Calculated properties

Q: What does r2SCAN with HSE06 band edges give for O substituting for As in ordered Ga0.875Al0.125As (space group F-43m, #216) (site 16e of an ordered alloy, neighbours 1×Al and 3×Ga, ⟨d⟩ = 2.45 Å, most favourable growth regime, elemental-referenced chemical potentials of -5.28 eV (O) and -0.9 eV (As)) (remark: not checked against measurements)?
A: The formation energy with Fermi level at valence band top (charge +1) is 2.84 eV, the formation energy with Fermi level at valence band top (charge 0) is 3.76 eV, the formation energy with Fermi level at valence band top (charge -1) is 4.62 eV and the formation energy with Fermi level in mid gap is 3.58 eV.

Task: estimate the r2SCAN with HSE06 band edges + a hydrogenic model with r2SCAN's band mass result for Na in an interstitial position in luzonite Ga0.75Al0.25As (space group P-43m, #215) (atomically ordered alloy, growth limit most favourable to defect formation, sodium chemical potential of -0.63 eV measured from the element) (remark: a lower state may be missing; not checked against measurements).
Answer: formation energy with Fermi level at valence band top (charge 0) 2.16 eV

Q: What does r2SCAN with HSE06 band edges give for Au in an interstitial position in zinc-blende AlP (at the chemical-potential limit giving the lowest formation energy, Δμ(Au) = 0 eV (elemental reference)) (remark: a lower state may be missing; not checked against measurements)?
A: The formation energy with Fermi level at valence band top (charge +2) is 1.24 eV, the formation energy with Fermi level at valence band top (charge +1) is 1.18 eV, the formation energy with Fermi level at valence band top (charge -1) is 5.32 eV and the formation energy with Fermi level in mid gap is 2.33 eV.

Q: What does r2SCAN with HSE06 band edges give for C on Si's site in ZrSiO4 (space group I41/amd) (in the growth that favours it most, with chemical potentials relative to the elements of -1.89 eV for C and -7.11 eV for Si) (remark: not checked against measurements)?
A: The formation energy with Fermi level at valence band top (charge +2) is -0.44 eV, the formation energy with Fermi level at valence band top (charge 0) is 1.12 eV and the formation energy with Fermi level in mid gap is 1.12 eV.

Task: estimate the r2SCAN with HSE06 band edges + a polaron self-interaction correction result for P in an interstitial position in rhombohedral BaTiO3 (at the chemical-potential limit giving the lowest formation energy, Δμ(P) = -0.31 eV (elemental reference)) (remark: a lower state may be missing; not checked against measurements).
Answer: formation energy with Fermi level at valence band top (charge +2) -0.97 eV

Q: What does r2SCAN with HSE06 band edges give for B substituting for O in Dy2O3 (space group Ia-3, #206) (growth conditions Δμ_B = 0 eV and Δμ_O = 0 eV, measured from the elemental solids or gases) (remark: the guest's 4f shell is frozen; not checked against measurements)?
A: The formation energy with Fermi level at valence band top (charge +2) is 0.95 eV.